DFT results

| compound | system | functional | remark | result |
|---|---|---|---|---|
| silicon-rich hydrogenated amorphous silicon nitride (SiN:H) with 13% H (modelled as Si52N56H16) | reaction Si-Si + HCl → Si-Cl + H-Si of one molecule with one Si-Si bond, at one 2.43 Å bond picked for a low transition state, with the attacked Si bonded to 3 N and 1 Si, and the leaving Si to 1 H, 2 N and 1 Si at angles of 106°, 110° and 117° to the bond, in the product | r2SCAN+rVV10 | the glass is a bond-switching model; other bonds change too; the attacked bond doesn't fully break | Bader charge of the attacked Si 3.02 e; Bader charge of the leaving Si 2.91 e; Bader charge of the molecule's Cl -0.76 e; Bader charge of the transferred H -0.75 e |
| hydrogenated amorphous silicon carbonitride (SiCN:H) with 21% H (modelled as Si46N32C26H28) | reaction Si-N + H2 → Si-H + H-N of one molecule with one Si-N bond, at one 1.94 Å bond picked for a low transition state, with the attacked Si bonded to 2 N and 2 C, and the leaving N to 3 Si at angles of 103° and 144° to the bond, with the molecule beside it, before it reacts | r2SCAN+rVV10 | the glass is a bond-switching model | Bader charge of the attacked Si 2.80 e; Bader charge of the leaving N -2.26 e; Bader charge of the molecule's attacking H -0.03 e; Bader charge of the transferred H 0.00 e |
| hydrogenated amorphous Si network (H₁₂Si₁₀₈) in which 10% of the atoms are H | reaction Si-H + CH3OH → Si-OCH3 + H2 of one molecule with one Si-H bond, at one 1.49 Å bond picked for a low product, with the attacked Si bonded to 1 H and 3 Si, and the leaving H to 1 Si, at the transition state | r2SCAN+rVV10 | a learned potential made the glass | Bader charge of the attacked Si 0.97 e; Bader charge of the leaving H -0.53 e; Bader charge of the molecule's O -1.30 e; Bader charge of the transferred H 0.48 e |
| porous organosilicate glass (SiCOH) with a CH3:Si ratio of 2:3 (Si₂₇C₁₈O₄₅H₅₄ model) | reaction Si-CH3 + HBr → Si-Br + CH4 of one molecule with one Si-CH3 bond, pristine host without the molecule, one typical scissile bond (1.84 Å), target Si bearing 3 O and 1 C, leaving-group C attached to 3 H and 1 Si at 110°, 111° and 112° to the scissile bond | r2SCAN+rVV10 | the glass is a bond-switching model | Bader charge of the attacked Si 3.16 e; Bader charge of the leaving C -0.73 e |
| amorphous SiOCN with 11% H (modelled as Si40O40N18C10H14) | reaction Si-O + CH3OH → Si-OCH3 + H-O of one molecule with one Si-O bond, at one 1.63 Å bond picked for a low transition state, with the attacked Si bonded to 4 O, and the leaving O to 2 Si at an angle of 144° to the bond, with the molecule beside it, before it reacts | r2SCAN+rVV10 | the glass is a bond-switching model | Bader charge of the attacked Si 3.26 e; Bader charge of the leaving O -1.63 e; Bader charge of the molecule's O -1.18 e; Bader charge of the transferred H 0.62 e |
| amorphous HfSiO4 | reaction Si-O + CH3OH → Si-OCH3 + H-O of one molecule with one Si-O bond, at one 1.66 Å bond picked as typical, with the attacked Si bonded to 4 O, and the leaving O to 1 Si and 2 Hf at angles of 100° and 101° to the bond, in the product | r2SCAN+rVV10 | a learned potential made the glass; other bonds change too | Bader charge of the attacked Si 3.22 e; Bader charge of the leaving O -1.30 e; Bader charge of the molecule's O -1.37 e; Bader charge of the transferred H 0.65 e |
| BPSG oxide with atomic ratios B/Si = 3/14 and P/Si = 2/14 (simulation cell Si₂₈B₆P₄O₇₅) | reaction Si-O + H2S → Si-SH + H-O of one molecule with one Si-O bond, at one 1.66 Å bond picked for a low transition state, with the attacked Si bonded to 4 O, and the leaving O to 1 P and 1 Si at an angle of 123° to the bond, at the transition state | r2SCAN+rVV10 | the glass is a bond-switching model; other bonds change too | Bader charge of the attacked Si 3.14 e; Bader charge of the leaving O -1.49 e; Bader charge of the molecule's S -0.13 e; Bader charge of the transferred H 0.14 e |
| silicon oxycarbide (amorphous, 9 at% C, 0 at% H, model formula Si₄₂C₁₀O₆₄) | reaction Si-C + HCl → Si-Cl + H-C of one molecule with one Si-C bond, at one 1.97 Å bond picked for a low transition state, with the attacked Si bonded to 2 O and 2 C, and the leaving C to 4 Si at angles of 84°, 104° and 129° to the bond, with the molecule beside it, before it reacts | r2SCAN+rVV10 | the glass is a bond-switching model | Bader charge of the attacked Si 3.02 e; Bader charge of the leaving C -2.68 e; Bader charge of the molecule's Cl -0.33 e; Bader charge of the transferred H 0.33 e |
| hydrogenated amorphous silicon carbide (SiC:H) with 42% H (modelled as Si40C44H60) | reaction Si-CH3 + CH3OH → Si-OCH3 + CH4 of one molecule with one Si-CH3 bond, at one 1.89 Å bond picked as typical, with the attacked Si bonded to 4 C, and the leaving C to 3 H and 1 Si at angles of 111°, 111° and 112° to the bond, with the molecule beside it, before it reacts | r2SCAN+rVV10 | the glass is a bond-switching model | Bader charge of the attacked Si 2.73 e; Bader charge of the leaving C -0.77 e; Bader charge of the molecule's O -1.18 e; Bader charge of the transferred H 0.60 e |
| amorphous SiOₓ with x = 1.5 (modelled as Si44O66) | reaction Si-O + HCl → Si-Cl + H-O of one molecule with one Si-O bond, at one 1.63 Å bond picked as typical, with the attacked Si bonded to 3 O and 1 Si, and the leaving O to 2 Si at an angle of 146° to the bond, in the product | r2SCAN+rVV10 | the glass is a bond-switching model; the attacked bond doesn't fully break | Bader charge of the attacked Si 2.66 e; Bader charge of the leaving O -1.53 e; Bader charge of the molecule's Cl -0.76 e; Bader charge of the transferred H 0.68 e |
| normal-density SiO₂ continuous random network generated by bond switching | reaction Si-O + H2 → Si-H + H-O of one molecule with one Si-O bond, reacted configuration for one typical 1.62 Å bond, starting first shell of attacked Si: 4 O, of departing O: 2 Si, starting angle at O 127° | r2SCAN+rVV10 | the glass is a bond-switching model | Bader charge of the attacked Si 3.13 e; Bader charge of the leaving O -1.45 e; Bader charge of the molecule's attacking H -0.68 e; Bader charge of the transferred H 0.65 e |
| methylated silica glass (SiCOH) with three Si atoms per methyl group (simulation cell Si₃₀C₁₀O₅₅H₃₀) | reaction Si-CH3 + CH3OH → Si-OCH3 + CH4 of one molecule with one Si-CH3 bond, at one 1.83 Å bond picked as typical, with the attacked Si bonded to O at 1.61, O at 1.63, O at 1.65 and C at 1.83 Å, and the leaving C to 3 H and 1 Si at angles of 110°, 111° and 112° to the bond, with the molecule beside it, before it reacts | r2SCAN+rVV10 | the glass is a bond-switching model | Bader charge of the attacked Si 3.14 e; Bader charge of the leaving C -0.81 e; Bader charge of the molecule's O -1.18 e; Bader charge of the transferred H 0.62 e |